Calculated properties

Formula; Symmetry; System; Theory; Result
Fe7Ni; R-3m; -; PBEsol+DMFT; "maximum long-time d-shell magnetic moment in the paramagnetic phase 2.107 Bohr magnetons; max. d-shell μ_inst 2.517 Bohr magnetons"
TiSn2Se6; P-31m; on the lattice of TiSn2S6; PBEsol+DMFT; "maximum long-time d-shell magnetic moment in the paramagnetic phase 0.048 Bohr magnetons; max. d-shell μ_inst 1.435 Bohr magnetons; m*/m_band 1.063"